First-principles data

TiCrIr₆ in #187, neutral carbon interstitial, 24-atom host supercell, chemical potentials taken from the elemental phases | PET-OMat-S (machine-learned potential) | ΔE_f 1.96 eV
(101̄0) MgFe₂ surface in #194, 12.4 Å slab | MGGAC | work function 3.85 eV
Ti₂Rh in #139 | PBEsol+DMFT | largest long-lived d-shell local moment in the paramagnetic state 0.050 μ_B | max. instantaneous d moment 1.624 μ_B | QP mass enhancement 1.149
CoPt₃Ni₂Si₆ in #99, nickel-site aluminum (site 1 of 2), sublattice concentration 1/8 | r2SCAN | a-axis lattice constant 3.318 Å | lattice parameter c 14.41 Å | doped-site bond distance d_avg, averaged over the 10 nearest neighbours 2.608 Å | lattice volume change on a per-atom basis 1.496 %
Ba₃La₄O₉ in #146 | r2SCAN+SOC | computed largest gap near E_F 3.303 eV | computed energy gap between occupied and unoccupied states 3.303 eV
ordered InP₀.₅Sb₀.₅ in #156, phosphorus-site silicon, sublattice concentration 1/9 | r2SCAN | ΔE_sub 1.12 eV
Ag₈In₃ in #12 | MACE-MPA-0 (machine-learned potential) | E_form -0.06 eV/atom
BaMoF6 in R-3m, (11-20) surface, 7.5 Å film | r2SCAN | electron affinity χ 4.87 eV
PdAuSnSb, slab cut parallel to the (112̄0) plane, approximately 8 Å thick | PBEsol | a-axis lattice constant 5.538 Å | lattice parameter b 7.302 Å | mean nearest-neighbor separation 2.696 Å | height difference Δz between the highest and lowest atoms 6.370 Å
(110) CsVCl₆ surface in #216, 10.6 Å slab | r2SCAN | ionization energy 7.37 eV
Ti₂TaMo₂ in #166 | EAM (force field) | shear modulus (VRH average) 70.86 GPa | Young's modulus E in the Hill approximation 186.0 GPa | elastic constant C11 276.4 GPa | elastic constant C12 121.5 GPa | elastic constant C13 98.28 GPa | elastic constant C33 300.5 GPa
Ir₅Sn₇ in #107, iridium-site platinum (9-fold site), sublattice concentration 1/15 | HSE06 | density of states within about 0.4 eV of the Fermi energy 0.233 states/eV per atom
Ba2TiSnO6 in Fm-3m, P substituting for O, 1 in 24 | r2SCAN | net μ_spin per cell 1 μ_B | maximum atom-resolved spin moment 0.434 μ_B
Y₃AlO₆ in #148, neutral yttrium self-interstitial, 40-atom simulation cell | PBEsol | net μ_spin per cell 1 μ_B | maximum atom-resolved spin moment 0.073 μ_B
(101) RhCu surface in #141, 9.9 Å slab | mBEEF | density of states within about 0.2 eV of the Fermi energy 1.195 states/eV per atom
LaTaN₂O in #57, neutral oxygen self-interstitial, 40-atom host supercell, chemical potentials taken from the elemental phases | PBEsol | ΔE_f -0.41 eV
(110) Y₂ScAg surface in #123, 7.4 Å slab | HSE06 | work function 2.95 eV
HfTiCu, (110) film, about 11 Å thick, with Au for the outermost Cu | r2SCAN | magnetic moment 0.25 Bohr magnetons per atom
HfTa2Nb2C5 in C2/m, N substituting for C (next to 1 Hf, 2 Nb and 3 Ta), 1 in 15 | r2SCAN | a-axis lattice constant 10.05 Å | lattice parameter b 4.499 Å | lattice parameter c 7.105 Å | doped-site bond distance d_avg, averaged over the 6 nearest neighbours 2.299 Å | lattice volume change on a per-atom basis -0.211 %
(101) Zr₄NiCu surface in #124, 8.0 Å slab | HSE06 | density of states within about 0.2 eV of the Fermi energy 0.908 states/eV per atom
kyanite (Al₂SiO₅), aluminum-site iridium (site 1 of 4), sublattice concentration 1/8 | LDA (remark: doubtful: it includes the strain energy of another functional's geometry) | ΔE_sub 7.82 eV
Ti2RuNi2Al5 in P4/mmm | BEEF-vdW | density of states within about 0.2 eV of the Fermi energy 0.592 states/eV per atom
(110) La₅SiTe₄ surface in #87, 14.2 Å slab | TM (remark: doubtful: it includes the strain energy of another functional's geometry) | surface energy 0.69 J/m2
Pb₂CdHgSn₄Se₈ in #10 | HSE06 | computed VBM–CBM gap 0.00 eV
MnFeBr₄ in #166, bromine-site sulfur (next to 3 Mn), sublattice concentration 1/16 | LDA (remark: doubtful: it includes the strain energy of another functional's geometry) | ΔE_sub 1.08 eV
FePt2Zn in P4/mmm | mBEEF | magnetic moment 0.92 Bohr magnetons per atom
(100) Pd₄Au₃Sn surface in #139, 8.4 Å slab | HSE06 | computed VBM–CBM gap 0.00 eV
Cr₂GaSe₄ in #227, neutral gallium-on-selenium antisite defect, 28-atom simulation cell | r2SCAN+rVV10 | density of states within about 0.4 eV of the Fermi energy 0.309 states/eV per atom | spin polarization P close to the Fermi level 53.13 % | net μ_spin per cell 28.17 μ_B | maximum atom-resolved spin moment 3.435 μ_B
(010) Sr₂GaSbP surface in #11, 4.4 Å slab | LDA | electron affinity χ 3.21 eV
V₄Mo, slab cut parallel to the (0001) plane, approximately 9 Å thick, {111} in cubic notation, with titanium replacing the outermost vanadium | PBEsol | work function 3.12 eV
SnGeSSe₃ in #11, free-standing 2D crystal, layer number N = 1 | LDA | ionization energy 5.92 eV
Y₂InAlN₄ in #6, aluminum-site lead, sublattice concentration 1/4 | r2SCAN | ΔE_sub 3.44 eV